DFT results

r2SCAN+rVV10 predicts that amorphous Nb44Ti38W11Si7 oxide (remark: a learned potential made the glass; this method failed its lab check; its conductivities tend to be low) has a Allen-Feldman thermal conductivity at 300 K of 0.769 W/(m K) and a thermal diffusivity at 300 K of 0.355 mm²/s.

r2SCAN+rVV10 predicts that glassy HfScON (22.4 at.% Hf, 19 at.% Sc, 29.3 at.% O and 29.3 at.% N) (remark: a learned potential made the glass) has an electronic dielectric constant of 5.86 and a static dielectric constant of 24.4.

r2SCAN+rVV10 gives glassy S-As-Ge (32 at.% As and 18 at.% Ge, balance S) (remark: a learned potential made the glass) a harmonic heat capacity (100 K) of 0.258 J/(g K), a harmonic heat capacity (150 K) of 0.334 J/(g K), a harmonic heat capacity (200 K) of 0.380 J/(g K), a harmonic heat capacity (250 K) of 0.407 J/(g K), a harmonic heat capacity (300 K) of 0.424 J/(g K) and a harmonic heat capacity (400 K) of 0.443 J/(g K).

HSE06 gives Co in an interstitial position in glassy SiNO (atomic ratio Si:N:O = 36.4:18.2:45.5) (average over sites) (remark: this method missed its lab check in oxides; a learned potential made the glass; HSE06 spreads holes too much in silica) a vertical level above valence band (charge +2 to +1) of 2.14 eV, a vertical level below conduction band (charge +2 to +1) of 3.32 eV, a vertical level above valence band (charge +1 to +2) of 0.03 eV, a vertical level below conduction band (charge +1 to +2) of 5.42 eV, a vertical level above valence band (charge 0 to +1) of 1.34 eV and a vertical level below conduction band (charge 0 to +1) of 4.11 eV.

r2SCAN+rVV10 gives glassy zinc zirconium gallium tin oxide (Zr/(Zn+Zr+Ga+Sn) = 0.28, Ga/(Zn+Zr+Ga+Sn) = 0.16, Sn/(Zn+Zr+Ga+Sn) = 0.07) (remark: a learned potential made the glass; this method failed its lab check; its conductivities tend to be low) a Allen-Feldman thermal conductivity (100 K) of 0.487 W/(m K), a Allen-Feldman thermal conductivity (150 K) of 0.654 W/(m K), a Allen-Feldman thermal conductivity (200 K) of 0.768 W/(m K), a Allen-Feldman thermal conductivity (250 K) of 0.846 W/(m K), a Allen-Feldman thermal conductivity (400 K) of 0.966 W/(m K) and a Allen-Feldman thermal conductivity (500 K) of 1.00 W/(m K).

r2SCAN+rVV10 gives amorphous Hf57La43 oxynitride with 32% N (remark: a learned potential made the glass) a density of 8.065 g/cm³, a Young's modulus of 110.069 GPa, a mean coordination of the cations of 6.043, a mean bond length of 2.298 Å and a formation energy of -3.044 eV/atom.

r2SCAN+rVV10 gives amorphous Si$_{26}$C$_{45}$N$_7$H$_{22}$ (2.226 g/cm3) (remark: a learned potential made the glass; this method failed its lab check; its conductivities tend to be low) a Allen-Feldman thermal conductivity at 300 K of 0.932 W/(m K) and a thermal diffusivity at 300 K of 0.505 mm²/s.

r2SCAN+rVV10 gives glassy Se-Ge (13 at.% Ge, balance Se) (remark: a learned potential made the glass; this method failed its lab check; its conductivities tend to be low) a Allen-Feldman thermal conductivity (600 K) of 0.128 W/(m K).